Task: estimate the SevenNet-0 (machine-learned potential) result for a neutral O interstitial defect (O_i) in Ag1 Cu1 F6 [P312, #149] (24-atom cell, from the pure elements).
Answer: formation energy E_f 1.52 eV